DFT results

formula; space group; case; method; true tensile stress σ at ε = 15% [GPa]; true tensile stress σ at ε = 17.5% [GPa]; true tensile stress σ at ε = 18.8% [GPa]; true tensile stress σ at ε = 20% [GPa]
hexagonal AlN; P6₃mc; wurtzite-type, uniaxial tension along [0001] superimposed on a constant 4 GPa hydrostatic pressure, other stresses relaxed, stress and strain excluding the hydrostatic preload; r²SCAN; 46.9; 47.6; 46.6; 44.8